First-principles data

A loss peak (mostly the O-H stretch of hydrogen-bonded OH bonded to Si; the higher in wavenumber of 2 such) in the infrared difference spectrum (after less before, reacting groups only, field normal to the surface, 20 cm-1 line width) of the step Hf-O-H* + GaMe3 → Hf-O-GaMe2* + CH4 (earlier: HfCl4 binds at O-H and loses Cl as HCl, then H2O replaces the grafted group's Cl with OH, releasing HCl (three times)) on α-cristobalite SiO2(101) with a single-silanol density of 4.9 nm⁻² (1.6 nm² surface cell) was studied in r2SCAN+rVV10 (remark: such values missed their lab check in r2SCAN+rVV10; the product may have lower forms), where its harmonic normal-mode frequency equals 3359 1/cm.